Simulation summary

tetragonal V8Pd (space group I4/mmm) / BLYP / calculated E_gap 0.00 eV